DFT results

## CdHgTe2 (P3m1)
PET-OMat-S (machine-learned potential) results
V/N: 37 Å^3/atom

## BSb, Si replacing B in a sheet, 1 out of 16
HSE06 results
VBM depth below vacuum: 5.1 eV